Computed values

[PBE] Cu3Sn in P6_3/mmc, (0001) surface plane, 6.4 Å thick film (remark: doubtful: it includes the strain energy of another functional's geometry): E_surf = 0.77 J/m²
[revPBE] rock salt indium nitride, (001) surface plane, 7.0 Å thick film (remark: doubtful: it includes the strain energy of another functional's geometry): E_surf = 0.54 J/m²
[PET-MAD-S 1.6 (machine-learned potential)] YInAl2N4 in R3m, (11-20) surface plane, 4.7 Å thick film: E_surf = 1.24 J/m²
[SevenNet-l3i5 (machine-learned potential)] VPtSi in F-43m, (110) surface plane, 10.3 Å thick film: E_surf = 1.41 J/m²
[r2SCAN] CaZn3Se4 in Amm2, (010) surface plane, 15.2 Å thick film (remark: doubtful: it includes the strain energy of another functional's geometry): E_surf = 0.97 J/m²
[PBEsol] chalcopyrite silver indium selenide, (110) surface plane, 8.6 Å thick film: E_surf = 0.33 J/m²
[PBEsol] Hg3S2Te in P3m1, (11-20) surface, 6.6 Å film (remark: doubtful: it includes the strain energy of another functional's geometry): E_surf = 0.26 J/m²
[PBE] Al3BAs4 in R3m, (11-20) surface plane, 7.7 Å thick film (remark: doubtful: it includes the strain energy of another functional's geometry): E_surf = 0.57 J/m²
[PBEsol] Ni3Bi4 in C2/m, (001) surface, 10.9 Å film: E_surf = 0.45 J/m²
[RPBE] hcp Ru in P63/mmc, (0001) surface, 10.7 Å film: E_surf = 2.44 J/m²
[PET-OMat-S (machine-learned potential)] GaAlSb2 in Cm, (010) surface plane, 8.4 Å thick film: E_surf = 0.33 J/m²
[PET-MAD-S 1.6+D3(BJ) (machine-learned potential)] zinc-blende AlAs in F-43m, (110) surface, 4.1 Å film: E_surf = 0.81 J/m²
[PBE] ZnIn2 in I4/mcm, (101) surface plane, 6.6 Å thick film: E_surf = 0.44 J/m²
[PET-OMat-S (machine-learned potential)] rutile CrO2 in P42/mnm, (100) surface, 4.4 Å film: E_surf = 1.20 J/m²
[PBE] MnFeNi in P3m1, (11-20) surface, 6.1 Å film (remark: doubtful: it includes the strain energy of another functional's geometry): E_surf = 2.87 J/m²
[rigid-ion Morse (force field)] magnesium oxide in F-43m, (110) surface plane, 4.9 Å thick film: E_surf = 1.28 J/m² [experimental value: MgO (phase not stated): surface energy = 1.2 J/m² (single crystal, effective cleavage initiation energy, approximate mean, precracked and tested at 77 K, double-cantilever beam cleavage)]